DFT results

With DFT-PBE, we obtain for the (10-10) surface of iron selenide (FeSe) (P6_3mc) (6.8 Å thin film) (remark: not the ground state) an electronic DOS in a window of about ±0.2 eV centered on the Fermi energy of 1.014 states/eV per atom, a spin polarisation of the electronic states near the Fermi level of -26.29 % and a max. atomic spin moment ms of 1.710 μ_B. With DFT-PBEsol, we obtain for the (010) surface of α-PbO2-type titanium dioxide (5.5 Å thin film) a conduction band minimum below the vacuum level of 4.61 eV. Experimentally, TiO2 (phase not stated) has an electron affinity of 3.9 eV. With DFT-PBEsol, we obtain for the neutral chromium vacancy (V_{Cr}) in L21 CrFe2Al (supercell of 32 atoms) (remark: doubtful) an electronic DOS in a window of about ±0.4 eV centered on the Fermi energy of 0.898 states/eV per atom. With DFT-PBE, we obtain for NaBiSSe (R3m) a volume of 26.0 Å^3/atom. With r2SCAN+SOC, we obtain for the (10-10) surface of TaN (P63/mmc) (10.2 Å film) an electron work function of 4.10 eV. Experimentally, TaN (phase not stated) has a work function of 4.3 eV (film, approximate, gate metal). Calculations on Cl substituting for O (site 2 of 3) in thortveitite-type Cd2As2O7 (C2/m) (1 in 21) with DFT-PBE yield a unit cell dimension a of 7.267 Å, a cell parameter along the b axis of 8.996 Å, a cell length c of 5.141 Å, an average of the 2 shortest interatomic distances from the doping site of 2.862 Å and a relative change in volume per atom of 3.529 %. Calculations on Pb6Te2SeS3 (C2/m) with DFT (LDA) (remark: doubtful) yield an electron effective mass of 0.12 mₑ. Calculations on Nb3W5 (Im-3m) with DFT-r2SCAN yield an electronic DOS in a window of about ±0.4 eV centered on the Fermi energy of 0.482 states/eV per atom, a shear modulus (VRH average) of 102.3 GPa, an E_VRH of 271.7 GPa, an elastic tensor component C11 of 435.7 GPa, an elastic tensor component C12 of 174.9 GPa and an elastic tensor component C44 of 87.00 GPa. With HSE06@PBE, we obtain for a two-dimensional crystal of In2SeS (P-3m1) (1L) (remark: doubtful) an ionization energy of 6.57 eV. With DFT-PBE, we obtain for the (110) surface of LiZn (Pm-3m) (17.2 Å thin film) (remark: doubtful: it includes the strain energy of another functional's geometry) an E_surf of 0.56 J/m². Calculations on the neutral molybdenum vacancy (V_{Mo}) in HfMoN2 (P-6m2) (32-atom supercell, elemental reference states) with DFT-PBEsol yield an energy of formation of 0.22 eV. With vdW-DF, we obtain for the (001) surface of scheelite-type YAsO4 (I41/a) (5.6 Å film) an ionization energy of 7.24 eV. Calculations on BiSbSe2Te (R3m) with PBE+D3(BJ) yield a volume of 28.8 Å^3/atom. With DFT-PBEsol, we obtain for substitutional nitrogen on the oxygen site (N_{O}) (4-fold site) in InCu3O2 (P2) (with 25% nitrogen) a calculated energy gap between occupied and unoccupied states of 0.000 eV. With DFT-r2SCAN, we obtain for substitutional fluorine on the oxygen site (F_{O}) (site 3 of 3) in BaSrZr2O6 (Imm2) (with 8.33% fluorine) a calculated widest DOS gap near the Fermi level EF of 4.088 eV and a calculated energy gap between occupied and unoccupied states of 0.000 eV. With RPBE, we obtain for the (111) surface of K (Im-3m) (21.4 Å film) (remark: doubtful: it includes the strain energy of another functional's geometry) an E_surf of 0.11 J/m². In experiments on K (Im-3m), the mean surface energy is 0.12 J/m². With DFT-PBEsol, we obtain for the (10-10) surface of wurtzite aluminum nitride (P6_3mc) (8.1 Å thin film) a conduction band minimum below the vacuum level of 3.29 eV. In the lab, AlN (wurtzite, P63mc) shows an electron affinity of 1.9 eV (298 K). With r2SCAN+D3(BJ), we obtain for the (110) surface of HfCd (P4/nmm) (6.4 Å thin film) an E_surf of 1.84 J/m². Calculations on a two-dimensional crystal of WMoSe4 (Pmma) (layer count 2) with rVV10 yield an energy of cleavage of 0.47 J/m². Calculations on the (010) surface of Nb6AsP5 (Imm2) (15.1 Å thin film) with DFT-PBE (remark: doubtful: it includes the strain energy of another functional's geometry) yield an E_surf of 2.80 J/m². With DFT (LDA), we obtain for the (001) surface of tetragonal tungsten disilicide (I4/mmm) (15.7 Å thin film) an electronic DOS in a window of about ±0.2 eV centered on the Fermi energy of 0.402 states/eV per atom. Calculations on CdSnTe3 (R3m) with DFT-PBE yield a volume of 30.9 Å^3/atom. Calculations on GeSb2S2Te2 (R3m) with DFT-PBEsol yield an electron effective mass of 0.17 mₑ. Calculations on substitutional carbon on the nitrogen site (C_{N}) (next to 6 Hf) in Hf3InN4 (Pm-3m) (sublattice concentration 1/16) with DFT-PBE yield an electronic DOS in a window of about ±0.4 eV centered on the Fermi energy of 0.274 states/eV per atom. Calculations on the (110) surface of rutile germanium dioxide (P4_2/mnm) (9.4 Å thin film) with revPBE+D3(BJ) yield a calculated bandgap energy of 1.44 eV. In the lab, bulk GeO2 (rutile, P42/mnm) shows a band gap of 4.68 eV. Calculations on the (100) surface of TiNiGe2 (Pmn2_1) (9.7 Å thin film) with MACE-MPA-0 (machine-learned potential) yield an E_surf of 1.20 J/m². With PBE+D3(BJ), we obtain for a two-dimensional crystal of 3R-tantalum disulfide (1L) an energy of cleavage of 0.54 J/m². Calculations on the neutral sodium vacancy (V_{Na}) in NaBi3 (P6_3/mmc) (24-atom supercell, Bi-rich conditions) with rev-vdW-DF2 (remark: doubtful: it includes the strain energy of another functional's geometry) yield an energy of formation of 0.41 eV. Calculations on the neutral lanthanum vacancy (V_{La}) in LaPd5 (P6/mmm) (supercell of 36 atoms) with rSCAN yield an electronic DOS in a window of about ±0.4 eV centered on the Fermi energy of 0.798 states/eV per atom. Calculations on the (111) surface of body-centered cubic molybdenum (8.1 Å thin film) with DFT-PBEsol yield an electronic DOS in a window of about ±0.2 eV centered on the Fermi energy of 0.722 states/eV per atom. With AM05, we obtain for LiB4Ge (Pmmm) an electronic DOS in a window of about ±0.4 eV centered on the Fermi energy of 0.264 states/eV per atom. With DFT-PBE, we obtain for the (11-20) surface of ilmenite cadmium metastannate (11.0 Å thin film) an ionization energy of 6.75 eV.